Computed values

1. Ti3VC3 in Cmcm, Ti_i^{×} defect, simulation box of 28 atoms: HSE DOS near E_F (about ±0.4 eV) 0.314 states/eV per atom
2. CuGaCl2I2 in P1, Se substituting for Cl (site 1 of 2), 1 in 12: GW (G0W0@r2SCAN) theoretical largest spacing between adjacent energy levels near the Fermi level 2.027 eV, theoretical gap between the highest occupied and lowest unoccupied levels 1.625 eV
3. (110) quaternary Heusler MnRhCoSn surface, t_film = 8.6 Å: GGA-PBEsol surface energy per unit area 1.81 J/m²
4. Y2HfTi3Rh6 in I4mm: SevenNet-0 (machine-learned potential) highest Gamma-point phonon wavenumber of the calculated cell 206.9 cm^-1, YHf2Rh3–YTi2Rh3 mixing energy (P4/mmm endmembers as reference) 8.108 meV per atom